DFT-LDA gives indium incorporated on the aluminum sublattice (InAl) in tetragonal AgCuAl2S4 (I-42m, tetragonal) (1 in every 8 substituted) (remark: doubtful: it includes the strain energy of another functional's geometry) a substitution energy of 1.38 eV. DFT (PBEsol) gives sulfur incorporated on the oxygen sublattice (SO) (3-fold site) in orthorhombic Zn2SnO4 (Cmmm, orthorhombic) (1 in every 16 substituted) a substitution energy of 2.84 eV. DFT (PBEsol) predicts that lithium incorporated on the germanium sublattice (LiGe) in A15 Nb3Ge (1 in every 8 substituted) has a substitution energy of 3.01 eV. DFT (PBEsol) predicts that Ga substituting for Si (site 4 of 5) in Ta3Si5C8 (Pm) (1 in 10) has a substitution energy of 0.55 eV. PET-OMat-S (machine-learned potential) gives W substituting for Ta (site 1 of 4) in Ta5Mo3 (I4mm) (1 in 20) a substitution energy of 0.03 eV. PET-MAD-S 1.6 (machine-learned potential) gives selenium incorporated on the antimony sublattice (SeSb) in hexagonal CaCuSb (P6_3/mmc, hexagonal) (1 in every 8 substituted) a substitution energy of -0.74 eV. DFT (PBEsol) gives Ge substituting for Ta in TaSi2 (P3112) (1 in 9) a substitution energy of 4.33 eV. DFT (PBEsol) gives antimony incorporated on the germanium sublattice (SbGe) (site 2 of 3) in monoclinic ordered Sn0.4Ge0.6 (C2/m, monoclinic) (1 in every 18 substituted) a substitution energy of 0.35 eV. r²SCAN+rVV10 gives nickel incorporated on the copper sublattice (Ni_Cu) in tetragonal V3Cu2 (I4/mmm, tetragonal) (1 in every 10 substituted) a substitution energy of -0.42 eV. r²SCAN+SOC predicts that cadmium incorporated on the aluminum sublattice (CdAl) (site 2 of 2) in monoclinic InAl2B2As5 (Cm, monoclinic) (1 in every 6 substituted) has a substitution energy of 1.58 eV. HSE06 hybrid DFT predicts that tantalum incorporated on the niobium sublattice (TaNb) (site 2 of 2) in monoclinic Ti5Nb3CN7 (Cm, monoclinic) (1 in every 6 substituted) has a substitution energy of -0.02 eV. DFT (PBEsol) gives arsenic incorporated on the tellurium sublattice (AsTe) in orthorhombic AgGaSeTe (I2_12_12_1, orthorhombic) (1 in every 8 substituted) a substitution energy of 0.87 eV. PET-OMat-S (machine-learned potential) predicts that gallium incorporated on the germanium sublattice (GaGe) in monoclinic Cu2GeSSe2 (Cm, monoclinic) (1 in every 5 substituted) has a substitution energy of -0.91 eV. PBEsol+D3(BJ) gives In substituting for Mg in Mg2Si (Fm-3m) (1 in 16) (remark: doubtful: it includes the strain energy of another functional's geometry) a substitution energy of 0.65 eV. HSE06 hybrid DFT gives Al substituting for Ga in LaY2Ga6 (P-31m) (1 in 18) a substitution energy of 0.33 eV. HSE06 hybrid DFT gives tin incorporated on the titanium sublattice (SnTi) in rhombohedral Ti3N (R-3c, rhombohedral) (1 in every 24 substituted) a substitution energy of 1.78 eV.